DFT results

Q: What does RPBE give for Ta at the W(001)/TiN(001) coincidence interface (one solute per 0.80 nm² of interface, lattice-matched at 8:9 surface cells with a 45° twist, mismatch strain of -0.2% and -0.2% taken up by TiN) (remark: the same calculation in r2SCAN missed its lab check; an idealized interface, with no sites tried inside the TiN)?
A: The Rice-Wang ΔW_sep per solute, solute retained on the cleaved W surface (< 0 embrittling) is -0.38 eV.